Computed values

* bis(N,N'-diisopropylacetamidinato)cobalt adsorbed on α-cristobalite SiO2(101) with 4.9 single silanols per nm², not dissociated, surface concentration 0.61E14 cm-2: HSE06-D3//r2SCAN+rVV10 (remark: the same calculation in r2SCAN+rVV10 missed its lab check) E_slab+ads − E_slab − E_ads,free -1.25 eV
* trisilylamine adsorbed on amorphous Al2O3 with 7.2 F per nm², not dissociated, surface concentration 0.90E14 cm-2: rev-vdW-DF2//r2SCAN+rVV10 (remark: not checked against measurements; one small patch, and a learned potential made the glass; the surface is metastable, as it has a lower form) E_slab+ads − E_slab − E_ads,free -1.14 eV
* SiH3(NMe2) adsorbed on Si(100)-(2×1), with one OH and one H on each dimer, and every OH on the same side of the row, coverage 0.85 per nm², intact: RPA@PBEsol//r2SCAN+rVV10 (remark: not checked against measurements) E_slab+ads − E_slab − E_ads,free -0.47 eV
* ZnEt2 adsorbed on hydroxylated monoclinic HfO2(001), with 7.6 bridging OH per nm², not dissociated, surface concentration 0.95E14 cm-2: rev-vdW-DF2//r2SCAN+rVV10 (remark: not checked against measurements) E_slab+ads − E_slab − E_ads,free -0.80 eV